Computed values

HSE06 run on Na(NO3)2(O2) (#2) finished: calculated band gap = 0.77 eV
r2SCAN+rVV10 run on In5P3S3 (Pmm2) finished: distance between the nearest indium and sulfur atoms = 2.40 Å, distance between the nearest indium and phosphorus atoms = 2.52 Å